crystal; system; functional; remark; result
amorphous indium gallium oxide with an atomic In:Ga ratio of 1:2; "O atom (bonded to 1 In and 2 Ga; 2.80 Å from the defect) at an O vacancy holding two H (charge 0; as two H on metals; the missing O was bonded to 3 Ga; nearest metals Ga at 1.9 Å, Ga at 2.3 Å, Ga at 2.4 Å, Ga at 2.9 Å and Ga at 3.0 Å)"; HSE06 on r2SCAN geometries; "such values missed their lab check; a learned potential made the glass"; quadrupole coupling C_Q of ¹⁷O 5.51 MHz
In-Ga-Zn oxide (amorphous, 3:1:1 metal atomic ratio); "O atom (bonded to 1 In and 2 Zn; 3.06 Å from the defect) at an O vacancy (charge +2; the missing O was bonded to 2 In and 2 Zn; nearest metals Zn at 2.1 Å, In at 2.2 Å, In at 2.4 Å, Zn at 3.1 Å and In at 3.8 Å)"; LAK on r2SCAN geometries; "such values missed their lab check; a learned potential made the glass"; quadrupole coupling C_Q of ¹⁷O 4.37 MHz
In-Ga-Zn oxide (amorphous, 1:1:2 metal atomic ratio); "O atom (bonded to 1 In, 1 Ga and 1 Zn; 3.71 Å from the defect) at interstitial H (charge -1; as a hydroxyl; nearest metals Ga at 2.3 Å, Zn at 2.5 Å, Ga at 2.5 Å, Ga at 2.8 Å and Zn at 3.0 Å)"; HSE06 on r2SCAN geometries; "such values missed their lab check; a learned potential made the glass; metals trap two of the electrons, and in HSE06 such forms are almost never as stable as charge +1; includes a lasting rearrangement of the glass; the sign means little, as η is near 1"; quadrupole coupling C_Q of ¹⁷O 5.89 MHz
amorphous In-Ga-Zn oxide (In:Ga:Zn = 2:1:3); "O atom (bonded to 2 Ga and 1 Zn; to 1 Ga and 2 Zn without the defect; 2.78 Å from the defect) at an O vacancy with one H 2.2 Å away (charge -1; as H on metal; the missing O was bonded to 1 Ga and 2 Zn; the metals nearest to the vacant site are In at 1.6 Å, In at 1.8 Å, Ga at 2.5 Å, Zn at 2.6 Å and Zn at 3.2 Å)"; LAK on r2SCAN geometries; "such values missed their lab check; a learned potential made the glass; the structure isn't a minimum in HSE06; metals trap two of the electrons, and in HSE06 such forms are almost never as stable as charge +1; includes a lasting rearrangement of the glass"; quadrupole coupling C_Q of ¹⁷O 4.96 MHz
amorphous gallium zinc oxide with an atomic Ga:Zn ratio of 5:1; O atom (bonded to 2 Ga and 1 Zn at 1.88 to 2.01 Å), sample 3, generated by quenching, no defect introduced; LAK on r2SCAN geometries; "such values missed their lab check; a learned potential made the glass; the sign means little, as η is near 1"; quadrupole coupling C_Q of ¹⁷O -3.20 MHz
amorphous In-Ga-Zn oxide (In:Ga:Zn = 1:4:1); "O atom (of a hydroxyl; neighbours Ga at 1.87 Å (which has 4 O), In at 2.25 Å (6 O); H at 0.971 Å; 0.97 Å from the defect) at interstitial H (charge +1; as a hydroxyl; nearest metals Ga at 2.3 Å, In at 2.8 Å, Ga at 3.0 Å, Zn at 3.1 Å and Ga at 3.2 Å)"; LAK on r2SCAN geometries; "such values missed their lab check; a learned potential made the glass; includes a lasting rearrangement of the glass"; "quadrupole coupling C_Q of ¹⁷O 7.56 MHz; field-gradient asymmetry η 0.74"
amorphous Ga-Zn oxide (Ga:Zn = 1:1); "O atom (bonded to 2 Ga; 2.80 Å from the defect) at an O vacancy with one H 2.2 Å away (charge -1; as H on metal; the missing O was bonded to 1 Ga and 3 Zn; the metals nearest to the vacant site are Ga at 1.5 Å, Zn at 1.7 Å, Zn at 1.8 Å, Zn at 2.0 Å and Ga at 3.3 Å)"; r2SCAN meta-GGA; "such values missed their lab check; a learned potential made the glass; metals trap two of the electrons; the sign means little, as η is near 1"; "quadrupole coupling C_Q of ¹⁷O 4.18 MHz; field-gradient asymmetry η 0.96"
amorphous indium zinc oxide with an atomic In:Zn ratio of 1:2; "O atom (bonded to 2 In and 2 Zn; 3.16 Å from the defect) at an O vacancy with one H 2.4 Å away (charge -1; as H on metal; the missing O was bonded to 2 In and 2 Zn; the metals nearest to the vacant site are In at 1.8 Å, Zn at 2.2 Å, In at 2.4 Å, Zn at 2.4 Å and Zn at 3.5 Å)"; r2SCAN meta-GGA; "such values missed their lab check; a learned potential made the glass; it may ionize in a larger cell; metals trap two of the electrons, and in HSE06 such forms are almost never as stable as charge +1"; "quadrupole coupling C_Q of ¹⁷O 1.05 MHz; field-gradient asymmetry η 0.23"
amorphous In-Ga oxide (In:Ga = 3:1); "O atom (bonded to 2 In and 1 Ga; 2.92 Å from the defect) at an O vacancy holding two H (charge +2; as one H on metal and a hydroxyl; the missing O was bonded to 3 In and 1 Ga; nearest metals Ga at 2.0 Å, In at 2.1 Å, In at 2.2 Å, In at 2.4 Å and In at 3.6 Å)"; LAK on r2SCAN geometries; "such values missed their lab check; a learned potential made the glass"; quadrupole coupling C_Q of ¹⁷O 4.33 MHz
In-Ga-Zn oxide (amorphous, 1:2:1 metal atomic ratio); "O atom (bonded to 2 Ga and 1 Zn; 2.90 Å from the defect) at an O vacancy holding one H (charge -1; as H on metal; the missing O was bonded to 1 In, 1 Ga and 1 Zn; nearest metals Zn at 1.7 Å, Ga at 1.9 Å, In at 2.6 Å, Ga at 3.0 Å and Ga at 3.4 Å)"; HSE06 on r2SCAN geometries; "such values missed their lab check; a learned potential made the glass; it may ionize in a larger cell; metals trap two of the electrons, and in HSE06 such forms are almost never as stable as charge +1"; quadrupole coupling C_Q of ¹⁷O 5.60 MHz
amorphous indium gallium oxide with an atomic In:Ga ratio of 2:1; "O atom (bonded to 2 In and 1 Ga; 2.72 Å from the defect) at an O vacancy with one H 2.8 Å away (charge -1; as H on metal; the missing O was bonded to 2 In and 2 Ga; the metals nearest to the vacant site are In at 1.8 Å, Ga at 1.9 Å, In at 2.2 Å, Ga at 2.5 Å and Ga at 3.6 Å)"; r2SCAN meta-GGA; "such values missed their lab check; a learned potential made the glass; metals trap two of the electrons, and in HSE06 such forms are almost never as stable as charge +1; includes a lasting rearrangement of the glass"; "quadrupole coupling C_Q of ¹⁷O 3.71 MHz; field-gradient asymmetry η 0.50"
amorphous In-Ga-Zn oxide (In:Ga:Zn = 3:2:1); O atom (bonded to 3 In and 2 Zn at 2.06 to 2.51 Å), defect-free, quenched sample 6; r2SCAN with semicore states; "such values missed their lab check; a learned potential made the glass; the sign means little, as η is near 1"; quadrupole coupling C_Q of ¹⁷O -1.27 MHz
amorphous In-Ga oxide (In:Ga = 1:5); "O atom (bonded to 1 In and 1 Ga; 3.58 Å from the defect) at an O vacancy with one H 2.9 Å away (charge -1; as H on metal; the missing O was bonded to 4 Ga; the metals nearest to the vacant site are Ga at 1.4 Å, Ga at 1.5 Å, Ga at 2.4 Å, Ga at 3.5 Å and Ga at 3.8 Å)"; r2SCAN meta-GGA; "such values missed their lab check; a learned potential made the glass; metals trap two of the electrons, and in HSE06 such forms are almost never as stable as charge +1"; "quadrupole coupling C_Q of ¹⁷O 5.03 MHz; field-gradient asymmetry η 0.56"
amorphous Ga₂O₃ (a-Ga₂O₃); "O atom (bonded to 3 Ga; 3.44 Å from the defect) (the higher in coupling of 2 such) at an O vacancy (charge +2; the missing O was bonded to 3 Ga; nearest metals Ga at 2.1 Å, Ga at 2.2 Å, Ga at 3.0 Å, Ga at 3.1 Å and Ga at 3.3 Å)"; HSE06 on r2SCAN geometries; "such values missed their lab check; a learned potential made the glass"; quadrupole coupling C_Q of ¹⁷O 5.40 MHz
In-Ga-Zn oxide (amorphous, 5:1:3 metal atomic ratio); "O atom (bonded to 3 In; 2.62 Å from the defect) at an O vacancy with one H 3.7 Å away (charge +1; as H on metal; the missing O was bonded to 3 In and 1 Zn; the metals nearest to the vacant site are Zn at 1.6 Å, In at 2.1 Å, In at 2.6 Å, Zn at 3.0 Å and In at 3.0 Å)"; HSE06 on r2SCAN geometries; "such values missed their lab check; a learned potential made the glass"; quadrupole coupling C_Q of ¹⁷O 4.52 MHz
In-Ga-Zn oxide (amorphous, 10:1:1 metal atomic ratio); O atom (bonded to 4 In at 2.14 to 2.32 Å), sample 6, generated by quenching, no defect introduced; LAK on r2SCAN geometries; "such values missed their lab check; a learned potential made the glass"; quadrupole coupling C_Q of ¹⁷O -2.53 MHz
In-Ga-Zn oxide (amorphous, 2:3:1 metal atomic ratio); "O atom (bonded to 1 In, 1 Ga and 1 Zn; 2.92 Å from the defect) at interstitial H (charge -1; as H on metal; nearest metals Zn at 1.7 Å, Zn at 2.0 Å, In at 2.4 Å, In at 2.8 Å and Ga at 3.6 Å)"; LAK on r2SCAN geometries; "such values missed their lab check; a learned potential made the glass; usually not the lowest form at this charge; includes a lasting rearrangement of the glass"; quadrupole coupling C_Q of ¹⁷O 4.37 MHz
amorphous Ga-Zn oxide (Ga:Zn = 2:1); "O atom (of a hydroxyl; neighbours Zn at 1.98 Å (which has 4 O), Ga at 2.03 Å (5 O); H at 0.968 Å; 0.97 Å from the defect) at interstitial H (charge +1; as a hydroxyl; nearest metals Zn at 2.3 Å, Ga at 2.4 Å, Zn at 2.8 Å, Ga at 3.0 Å and Ga at 3.1 Å)"; r2SCAN meta-GGA; "such values missed their lab check; a learned potential made the glass"; "quadrupole coupling C_Q of ¹⁷O -6.02 MHz; field-gradient asymmetry η 0.45"
amorphous gallium zinc oxide with an atomic Ga:Zn ratio of 1:2; O atom (bonded to 4 Zn at 1.90 to 2.03 Å), sample 4, generated by quenching, no defect introduced; LAK on r2SCAN geometries; "such values missed their lab check; a learned potential made the glass; the sign means little, as η is near 1"; quadrupole coupling C_Q of ¹⁷O -2.05 MHz
amorphous gallium zinc oxide with an atomic Ga:Zn ratio of 1:5; "O atom (bonded to 1 Ga and 2 Zn; 2.68 Å from the defect) at an O vacancy (charge 0; the missing O was bonded to 4 Zn; nearest metals Zn at 1.5 Å, Zn at 1.7 Å, Zn at 2.4 Å, Zn at 2.9 Å and Zn at 3.0 Å)"; LAK on r2SCAN geometries; "such values missed their lab check; a learned potential made the glass; includes a lasting rearrangement of the glass"; quadrupole coupling C_Q of ¹⁷O 4.69 MHz
In-Ga-Zn oxide (amorphous, 2:1:2 metal atomic ratio); "O atom (bonded to 1 Ga and 3 Zn; 3.47 Å from the defect) at an O vacancy holding two H (charge +2; as one H on metal and a hydroxyl; the missing O was bonded to 2 In and 1 Zn; nearest metals In at 1.8 Å, Zn at 2.5 Å, Zn at 2.7 Å, In at 2.8 Å and Zn at 3.2 Å)"; LAK on r2SCAN geometries; "such values missed their lab check; a learned potential made the glass; the structure isn't a minimum in HSE06; includes a lasting rearrangement of the glass"; quadrupole coupling C_Q of ¹⁷O 2.40 MHz
In-Ga-Zn oxide (amorphous, 1:3:6 metal atomic ratio); "O atom (bonded to 2 Ga and 1 Zn; 2.42 Å from the defect) at interstitial H (charge -1; as H on metal; nearest metals Ga at 1.6 Å, Ga at 2.0 Å, Ga at 2.9 Å, In at 3.0 Å and Zn at 3.3 Å)"; LAK on r2SCAN geometries; "such values missed their lab check; a learned potential made the glass; usually not the lowest form at this charge"; quadrupole coupling C_Q of ¹⁷O 5.37 MHz
In-Ga-Zn oxide (amorphous, 1:3:2 metal atomic ratio); "O atom (bonded to 1 In and 2 Ga; 3.35 Å from the defect) at an O vacancy (charge 0; the missing O was bonded to 2 In and 2 Zn; nearest metals Zn at 1.4 Å, In at 1.8 Å, Zn at 2.3 Å, In at 3.1 Å and Zn at 3.2 Å)"; HSE06 on r2SCAN geometries; "such values missed their lab check; a learned potential made the glass"; quadrupole coupling C_Q of ¹⁷O -2.66 MHz
In-Ga-Zn oxide (amorphous, 5:1:6 metal atomic ratio); "O atom (bonded to 2 In and 2 Zn; 3.58 Å from the defect) at interstitial H (charge -1; as a hydroxyl; nearest metals Zn at 2.5 Å, Zn at 2.6 Å, Ga at 2.7 Å, In at 2.7 Å and In at 2.8 Å)"; r2SCAN meta-GGA; "such values missed their lab check; a learned potential made the glass; it may ionize in a larger cell; metals trap two of the electrons, and in HSE06 such forms are almost never as stable as charge +1; includes a lasting rearrangement of the glass"; "quadrupole coupling C_Q of ¹⁷O 2.14 MHz; field-gradient asymmetry η 0.26"
amorphous In-Ga-Zn oxide (In:Ga:Zn = 3:1:2); "O atom (bonded to 1 In, 1 Ga and 1 Zn; 3.02 Å from the defect) at an O vacancy holding one H (charge -1; as H on metal; the missing O was bonded to 3 In and 1 Ga; nearest metals In at 2.0 Å, Ga at 2.1 Å, In at 2.2 Å, In at 2.2 Å and Zn at 3.3 Å)"; LAK on r2SCAN geometries; "such values missed their lab check; a learned potential made the glass; it may ionize in a larger cell; metals trap two of the electrons, and in HSE06 such forms are almost never as stable as charge +1"; quadrupole coupling C_Q of ¹⁷O 4.50 MHz
amorphous indium zinc oxide with an atomic In:Zn ratio of 1:1; O atom (bonded to 2 In and 2 Zn at 1.95 to 2.14 Å), sample 6, generated by quenching, no defect introduced; r2SCAN with semicore states; "such values missed their lab check; a learned potential made the glass"; quadrupole coupling C_Q of ¹⁷O 1.63 MHz
In-Ga-Zn oxide (amorphous, 4:1:1 metal atomic ratio); "O atom (bonded to 2 In and 1 Ga; 2.93 Å from the defect) at interstitial H (charge +1; as a hydroxyl; nearest metals In at 2.6 Å, In at 2.7 Å, In at 2.7 Å, In at 3.0 Å and In at 3.1 Å)"; LAK on r2SCAN geometries; "such values missed their lab check; a learned potential made the glass"; quadrupole coupling C_Q of ¹⁷O 5.12 MHz
amorphous indium zinc oxide with an atomic In:Zn ratio of 1:5; "O atom (bonded to 1 In and 3 Zn; 3.10 Å from the defect) at interstitial H (charge +1; as a hydroxyl; nearest metals Zn at 2.4 Å, Zn at 2.4 Å, Zn at 2.5 Å, Zn at 2.8 Å and Zn at 2.8 Å)"; r2SCAN meta-GGA; "such values missed their lab check; a learned potential made the glass"; "quadrupole coupling C_Q of ¹⁷O 1.43 MHz; field-gradient asymmetry η 0.52"
amorphous In-Zn oxide (In:Zn = 5:1); O atom (bonded to 4 In at 2.06 to 2.32 Å), defect-free, quenched sample 4; r2SCAN with semicore states; "such values missed their lab check; a learned potential made the glass"; quadrupole coupling C_Q of ¹⁷O -1.96 MHz
amorphous In₂O₃ (a-In₂O₃); "O atom (bonded to 3 In; 3.15 Å from the defect) at an O vacancy with one H 2.5 Å away (charge -1; as H on metal; the missing O was bonded to 3 In; the metals nearest to the vacant site are In at 1.7 Å, In at 2.0 Å, In at 2.5 Å, In at 3.3 Å and In at 4.0 Å)"; LAK on r2SCAN geometries; "such values missed their lab check; a learned potential made the glass; it may ionize in a larger cell; metals trap two of the electrons, and in HSE06 such forms are almost never as stable as charge +1"; quadrupole coupling C_Q of ¹⁷O 4.16 MHz
amorphous indium zinc oxide with an atomic In:Zn ratio of 2:1; "O atom (bonded to 1 In and 3 Zn; 2.77 Å from the defect) at interstitial H (charge +1; as a hydroxyl; nearest metals In at 2.6 Å, In at 2.6 Å, In at 2.7 Å, Zn at 2.8 Å and Zn at 2.9 Å)"; r2SCAN meta-GGA; "such values missed their lab check; a learned potential made the glass"; "quadrupole coupling C_Q of ¹⁷O 2.28 MHz; field-gradient asymmetry η 0.43"